Simulation summary

cubic W3Ni2N in P4_132, crystal structure from r2SCAN by r2SCAN + SOC + Boltzmann transport with a constant mean free path (remark: the same calculation in r2SCAN missed its lab check) -> initial slope dρ_H/dB of the ordinary Hall resistivity at 295 K (negative if electron-like) 2.02 ×10⁻¹⁰ m³/C
V3CAs in Cmcm, r2SCAN structure, axes a < c < b by r2SCAN + Boltzmann transport with a constant mean free path (remark: this method missed its lab check) -> ordinary low-field Hall coefficient RH for B ∥ a at 295 K (negative for electrons) -1.30 ×10⁻¹⁰ m³/C, ordinary low-field Hall coefficient RH for B ∥ b at 295 K (negative for electrons) -0.762 ×10⁻¹⁰ m³/C, ordinary Hall resistivity per unit field ρH/B at 295 K for weak B along c (negative for electron-like conduction) -2.37 ×10⁻¹⁰ m³/C, directionally averaged low-field Hall coefficient R0 at T = 295 K -1.48 ×10⁻¹⁰ m³/C
orthorhombic YNiIn2 in Cmcm, r2SCAN-optimized geometry with lattice parameters a < c < b by LAK + Boltzmann transport with a constant mean free path (remark: the same calculation in r2SCAN missed its lab check) -> ordinary low-field Hall coefficient RH for B ∥ a at 295 K (negative for electrons) 1.60 ×10⁻¹⁰ m³/C, ordinary low-field Hall coefficient RH for B ∥ b at 295 K (negative for electrons) 5.23 ×10⁻¹⁰ m³/C, ordinary Hall resistivity per unit field ρH/B at 295 K for weak B along c (negative for electron-like conduction) 3.15 ×10⁻¹⁰ m³/C, directionally averaged low-field Hall coefficient R0 at T = 295 K 3.33 ×10⁻¹⁰ m³/C
Pt2CuIn in P4/mmm, r2SCAN structure by HSE06 + Boltzmann transport with a constant mean free path (remark: the same calculation in r2SCAN missed its lab check) -> ordinary low-field Hall coefficient RH for B ∥ a at 295 K (negative for electrons) 1.08 ×10⁻¹⁰ m³/C, ordinary Hall resistivity per unit field ρH/B at 295 K for weak B along c (negative for electron-like conduction) 7.11 ×10⁻¹⁰ m³/C, directionally averaged low-field Hall coefficient R0 at T = 295 K 3.09 ×10⁻¹⁰ m³/C
NiAs-type PdTe, crystal structure from r2SCAN by HSE06 + Boltzmann transport with a constant mean free path (remark: the same calculation in r2SCAN missed its lab check; the mean Hall coefficient's sign depends on the scattering that is assumed) -> ordinary low-field Hall coefficient RH for B ∥ a at 295 K (negative for electrons) -0.645 ×10⁻¹⁰ m³/C, ordinary Hall resistivity per unit field ρH/B at 295 K for weak B along c (negative for electron-like conduction) -3.36 ×10⁻¹⁰ m³/C, directionally averaged low-field Hall coefficient R0 at T = 295 K -1.55 ×10⁻¹⁰ m³/C
AlB2-type HfB2, crystal structure from r2SCAN by PBEsol + Boltzmann transport with a constant relaxation time (remark: the same calculation in r2SCAN missed its lab check on Hall coefficients for a constant mean free path) -> ordinary low-field Hall coefficient RH for B ∥ a at 295 K (negative for electrons) -21.1 ×10⁻¹⁰ m³/C, ordinary Hall resistivity per unit field ρH/B at 295 K for weak B along c (negative for electron-like conduction) -12.5 ×10⁻¹⁰ m³/C, directionally averaged low-field Hall coefficient R0 at T = 295 K -18.2 ×10⁻¹⁰ m³/C
orthorhombic Lu3Ir in Pnma, r2SCAN-optimized geometry with lattice parameters c < a < b by PBEsol + Boltzmann transport with a constant relaxation time (remark: the same calculation in r2SCAN missed its lab check on Hall coefficients for a constant mean free path; the mean Hall coefficient's sign depends on the scattering that is assumed) -> ordinary low-field Hall coefficient RH for B ∥ a at 295 K (negative for electrons) -1.29 ×10⁻¹⁰ m³/C, ordinary low-field Hall coefficient RH for B ∥ b at 295 K (negative for electrons) 3.63 ×10⁻¹⁰ m³/C, ordinary Hall resistivity per unit field ρH/B at 295 K for weak B along c (negative for electron-like conduction) 6.87 ×10⁻¹⁰ m³/C, directionally averaged low-field Hall coefficient R0 at T = 295 K 3.07 ×10⁻¹⁰ m³/C
orthorhombic TiOsSi in Ima2, r2SCAN-optimized geometry with lattice parameters c < a < b by r2SCAN + Boltzmann transport with a constant relaxation time (remark: this method missed its lab check on Hall coefficients for a constant mean free path; a component's sign depends on the scattering that is assumed; so anisotropic that a polycrystal's value can lie far from the mean) -> ordinary low-field Hall coefficient RH for B ∥ a at 295 K (negative for electrons) -4.41 ×10⁻¹⁰ m³/C, ordinary low-field Hall coefficient RH for B ∥ b at 295 K (negative for electrons) 5.51 ×10⁻¹⁰ m³/C, ordinary Hall resistivity per unit field ρH/B at 295 K for weak B along c (negative for electron-like conduction) -2.37 ×10⁻¹⁰ m³/C, directionally averaged low-field Hall coefficient R0 at T = 295 K -0.424 ×10⁻¹⁰ m³/C
monoclinic CaPtSi in P2_1/c, crystal structure from r2SCAN, cell edges b, a, c in order of increasing length by r2SCAN + SOC + Boltzmann transport with a constant mean free path (remark: the same calculation in r2SCAN missed its lab check; a component's sign depends on the scattering that is assumed) -> directionally averaged low-field Hall coefficient R0 at T = 295 K 2.75 ×10⁻¹⁰ m³/C
orthorhombic Sr3Al2Sn2 in Immm, r²SCAN geometry, a < b < c setting by r2SCAN + SOC + Boltzmann transport with a constant relaxation time (remark: the same calculation in r2SCAN missed its lab check on Hall coefficients for a constant mean free path; a component's sign depends on the scattering that is assumed; so anisotropic that a polycrystal's value can lie far from the mean) -> ordinary low-field Hall coefficient RH for B ∥ a at 295 K (negative for electrons) 3.07 ×10⁻¹⁰ m³/C, ordinary low-field Hall coefficient RH for B ∥ b at 295 K (negative for electrons) 0.668 ×10⁻¹⁰ m³/C, ordinary Hall resistivity per unit field ρH/B at 295 K for weak B along c (negative for electron-like conduction) 5.78 ×10⁻¹⁰ m³/C, directionally averaged low-field Hall coefficient R0 at T = 295 K 3.17 ×10⁻¹⁰ m³/C
hexagonal In2Bi in P6_3/mmc, crystal structure from r2SCAN by r2SCAN + Boltzmann transport with a constant mean free path (remark: this method missed its lab check; without dispersion, so weakly bound layers or chains may lie too far apart; a component's sign depends on the scattering that is assumed) -> ordinary low-field Hall coefficient RH for B ∥ a at 295 K (negative for electrons) -5.01 ×10⁻¹⁰ m³/C, ordinary Hall resistivity per unit field ρH/B at 295 K for weak B along c (negative for electron-like conduction) -2.34 ×10⁻¹⁰ m³/C, directionally averaged low-field Hall coefficient R0 at T = 295 K -4.12 ×10⁻¹⁰ m³/C
hexagonal TiOsP in P-62m, crystal structure from r2SCAN by HSE06 + Boltzmann transport with a constant mean free path (remark: the same calculation in r2SCAN missed its lab check; a component's sign depends on the scattering that is assumed; so anisotropic that a polycrystal's value can lie far from the mean) -> ordinary low-field Hall coefficient RH for B ∥ a at 295 K (negative for electrons) 2.39 ×10⁻¹⁰ m³/C, ordinary Hall resistivity per unit field ρH/B at 295 K for weak B along c (negative for electron-like conduction) 9.04 ×10⁻¹⁰ m³/C, directionally averaged low-field Hall coefficient R0 at T = 295 K 4.61 ×10⁻¹⁰ m³/C